Calculated properties

PBEsol gives Co replacing Pd (Co_Pd) (next to 2 Au and 10 Pd) in AuPd7 in Fm-3m (doped with 3.57% cobalt) an electronic density of states near the Fermi level (within about 0.4 eV) of 1.464 states/eV per atom, a spin polarization ratio near the Fermi energy of -17.34 %, a cell spin magnetic moment of 9.017 μB and a max. atomic spin moment m_s of 2.253 μB. EV93 gives a neutral H interstitial in RbAuS2O8 in P-1 (36-atom cell) a cell spin magnetic moment of 0.997 μB and a max. atomic spin moment m_s of 0.527 μB. MACE-MPA-0 (machine-learned potential) predicts that neutral O in an interstitial position (O_i) in PtTi2 in I4/mmm (27 atoms per supercell, pure elements as reference) has a formation energy of -3.52 eV. rev-vdW-DF2 predicts that Ru5Nb2Ta in Pbam has an electronic density of states near the Fermi level (within about 0.4 eV) of 0.565 states/eV per atom. PBEsol predicts that the (1 0 0) facet of SnLaMg in I4/mmm (film thickness 9.1 Å) has a work function of 3.41 eV. MACE-MPA-0 (machine-learned potential) predicts that CuNiSr2 in R3m has a minimum optical phonon frequency ω_min at the Γ point (imaginary modes negative) of 74.82 cm^-1. HSE06 predicts that the (110) surface of Hf3CuC in Cmcm (6.3 Å film) (remark: doubtful: it includes the strain energy of another functional's geometry) has a surface formation energy of 2.39 J/m2. HSE06 gives BaSc2HfO6 in Pmc21 a computed widest gap in the density of states around E_F of 5.207 eV and a computed highest occupied to lowest unoccupied eigenvalue gap of 5.207 eV. HSE06 gives the (1 0 0) facet of Al2Pt5Y in I4/mmm (film thickness 10.2 Å) a work function of 4.54 eV. PBEsol gives Ru2OsFeTa12 in Cm a computed E_g of 0.00 eV. HSE06 gives ZrAg2Cs2S3Se in P1 a computed widest gap in the density of states around E_F of 2.988 eV and a computed highest occupied to lowest unoccupied eigenvalue gap of 2.988 eV. PBEsol predicts that a neutral Zn vacancy (site 2 of 3) in Mg4CdZn3O8 in P1 (32-atom cell) has a computed widest gap in the density of states around E_F of 1.396 eV and a computed highest occupied to lowest unoccupied eigenvalue gap of 0.000 eV. PET-OMAD-S (machine-learned potential) gives VTi2WC4 in R3m an elastic stiffness coefficient c44 of 187.9 GPa, a Poisson's ratio from the Hill-averaged bulk and shear moduli of 0.259, a v_L (polycrystal) of 7.768 km s⁻¹, an isotropic aggregate V_S of 4.430 km s⁻¹ and an elastic Debye temperature θ_D of 687.8 K. HISS predicts that a 2D form of As2Se3 in P-3m1 (N = 2 layers) has an ionization potential of 5.72 eV. LDA predicts that a neutral Pd-on-Bi antisite in Pd5BiSe in P4/mmm (28-atom cell) (remark: doubtful: the average over energy may be far from the value at the Fermi level itself, and can even change the other way) has an electronic density of states near the Fermi level (within about 0.4 eV) of 0.678 states/eV per atom. HSE06 gives Sn substituting for Al (site 1 of 3) in AgAl5 in P4/mmm (1 in 20) (remark: doubtful) an electronic density of states near the Fermi level (within about 0.4 eV) of 0.303 states/eV per atom.